formula; space group; theory; remark; ΔH_mix relative to Hf3S3Se2Te (Cm) and Ti3S3Se2Te (Cm) [meV per atom]
HfTi2S3Se2Te; Cm; r2SCAN+SOC; doubtful: it includes the strain energy of another functional's geometry; 0.374